Calculated properties

reaction Ru(CH2CHCHCH2)(PhEt)* → Ru(CH2CHCHCH)(PhEt)* + H* on Ru(0001) precovered with 7.5 O per nm², 1.59 nm² cell, PhEt: ethylbenzene
functional: rev-vdW-DF2
remark: this method missed its lab check on clean surfaces' barriers; an adsorbate's ring lies on the surface, and has nearly left its metal; an adsorbed state may be short-lived; the barrier may be far too high, as the path may not begin at the reactant's lowest pose
activation energy (E<sub>a</sub>) relative to the adsorbed reactant state: 0.83 eV

reaction H2* → 2 H* on Ni/Si-terminated NiSi(111) precovered with 1.9 (EtCp) per nm², 1.54 nm² surface supercell
functional: optB88-vdW//rev-vdW-DF2
remark: the same calculation in rev-vdW-DF2 missed its lab check on clean surfaces' barriers
activation energy (E<sub>a</sub>) relative to the adsorbed reactant state: 0.34 eV
E<sub>TS</sub> − E(separately adsorbed products): 1.46 eV

CH<sub>3</sub>CH(CH<sub>3</sub>)OH(a) → CH<sub>3</sub>CH(CH<sub>3</sub>)O(a) + H(a) on the Mo(110) surface with a preadsorbed oxygen density of 10.7 atoms/nm², 1.12 nm² surface supercell
functional: optB88-vdW//rev-vdW-DF2
remark: the same calculation in rev-vdW-DF2 missed its lab check on clean surfaces' barriers; the layer has a lower arrangement that the search missed
activation energy (E<sub>a</sub>) relative to the adsorbed reactant state: 0.78 eV
change in transition-state energy from the clean surface, with both energies relative to the gas: 0.10 eV

the reaction Co(EtCp)2* → Co(EtCp)* + (EtCp)* on Si-terminated CoSi2(111) precovered with 4.7 I per nm², 1.49 nm² cell
functional: r2SCAN+rVV10//rev-vdW-DF2
remark: the same calculation in rev-vdW-DF2 missed its lab check on clean surfaces' barriers; includes a transfer of charge that depends on the cell, and is probably overstated; DFT didn't follow the whole path
activation energy (E<sub>a</sub>) relative to the adsorbed reactant state: 2.10 eV

dissociative loss of acac from Al(acac)I2* to AlI<sub>2</sub>* and acac* on the Al-terminated Ni<sub>2</sub>Al<sub>3</sub>(10-11) face, acac: acetylacetonate
functional: optB88-vdW//rev-vdW-DF2
remark: the same calculation in rev-vdW-DF2 missed its lab check; DFT didn't follow the whole path
activation energy (E<sub>a</sub>) relative to the adsorbed reactant state: 0.65 eV
E<sub>a</sub>,app (from the gas-phase reactant): -2.37 eV

the reaction CH3O* → HCHO* + H* on Al-terminated NiAl(100)
functional: optB88-vdW//rev-vdW-DF2
remark: the same calculation in rev-vdW-DF2 missed its lab check
activation energy (E<sub>a</sub>) relative to the adsorbed reactant state: 1.41 eV

conversion of the ring species cyclo[C(CH<sub>2</sub>CH)CHCHCHCH]* to cyclo[C(CH<sub>2</sub>C)CHCHCHCH]* with release of H* onto Ir(100)
functional: r2SCAN+rVV10//rev-vdW-DF2
remark: the same calculation in rev-vdW-DF2 missed its lab check
activation energy (E<sub>a</sub>) relative to the adsorbed reactant state: 0.63 eV

surface reaction SiH<sub>4</sub>* → SiH<sub>3</sub>* + H* on silicon-terminated tetragonal MoSi<sub>2</sub>(112) precovered with 1.8 C<sub>6</sub>H<sub>6</sub>/nm², 1.65 nm² surface supercell
functional: r2SCAN+rVV10//rev-vdW-DF2
remark: the same calculation in rev-vdW-DF2 missed its lab check on clean surfaces' barriers
activation energy (E<sub>a</sub>) relative to the adsorbed reactant state: 0.50 eV
E<sub>a</sub>,app (from the gas-phase reactant): 0.21 eV

reaction hfac* → CF3C(O)CC(CF3)O* + H* on Al/Cu-terminated θ-CuAl2(101), hfac: hexafluoroacetylacetonate
functional: r2SCAN+rVV10//rev-vdW-DF2
remark: the same calculation in rev-vdW-DF2 missed its lab check; the surface itself rearranges
activation energy (E<sub>a</sub>) relative to the adsorbed reactant state: 1.52 eV

reaction Al(CH3CH(CH2)CH3)3* → Al(CH3CH(CH2)CH3)2* + CH3CH(CH2)CH3* on Al-terminated RuAl(100) precovered with 1.9 (EtCp) per nm², 1.61 nm² surface supercell
functional: optB88-vdW//rev-vdW-DF2
remark: the same calculation in rev-vdW-DF2 missed its lab check on clean surfaces' barriers; the layer rearranges into a lower form than its reference; counts from the reactant's rearranged layer; the top may be too high, as its layer is in a higher form than the reactant's; the search may have missed a lower arrangement of the layer
activation energy (E<sub>a</sub>) relative to the adsorbed reactant state: 0.68 eV

*Pt(PF<sub>3</sub>) → *Pt + *PF<sub>3</sub> on Pt(111)
functional: r2SCAN+rVV10//rev-vdW-DF2
remark: the same calculation in rev-vdW-DF2 missed its lab check
activation energy (E<sub>a</sub>) relative to the adsorbed reactant state: 0.45 eV

surface reaction SiBr<sub>2</sub>I(a) → SiBr<sub>2</sub>(a) + I(a) on the Si termination of HfSi(210) (unit cell axes b < c < a)
functional: rev-vdW-DF2
remark: this method missed its lab check
activation energy (E<sub>a</sub>) relative to the adsorbed reactant state: 0.05 eV

HfH(NH<sub>2</sub>)Cl(ads) → HfHCl(ads) + NH<sub>2</sub>(ads) on mixed-terminated (Hf/N) HfN(100)
functional: rev-vdW-DF2
remark: this method missed its lab check
activation energy (E<sub>a</sub>) relative to the adsorbed reactant state: 1.21 eV

reaction Ni(CH2CHCH2)(Cp)* → Ni(CH2CCH2)(Cp)* + H* on Si-terminated NiSi2(111) precovered with 2.6 N(CH3)2 per nm², 1.15 nm² surface supercell
functional: RPBE//rev-vdW-DF2
remark: the reactant is unbound in this method, so this means little
activation energy (E<sub>a</sub>) relative to the adsorbed reactant state: 1.68 eV

CH<sub>3</sub>NC(CH<sub>3</sub>)NCH<sub>2</sub>(a) → CH<sub>3</sub>NC(CH<sub>3</sub>)NCH(a) + H(a) on the Cu(111) facet
functional: optB88-vdW//rev-vdW-DF2
remark: the same calculation in rev-vdW-DF2 missed its lab check
activation energy (E<sub>a</sub>) relative to the adsorbed reactant state: 1.23 eV
E<sub>a</sub>,app (from the gas-phase reactant): -0.33 eV

reaction RhCp(CO)2* → Rh(cyclo[CCHCHCHCH])(CO)2* + H* on Rh(211) precovered with 1.7 (Cp) per nm², 1.78 nm² surface supercell
functional: RPBE//rev-vdW-DF2
remark: the layer rearranges into a higher form than its reference, and a lower one may exist; an adsorbate's ring lies on the surface, and has nearly left its metal; the search may have missed a lower arrangement of the layer; the barrier may be too low, as DFT didn't follow the whole path; DFT didn't follow the whole path; the saddle is mainly another motion than the bond's breaking
activation energy (E<sub>a</sub>) relative to the adsorbed reactant state: 0.78 eV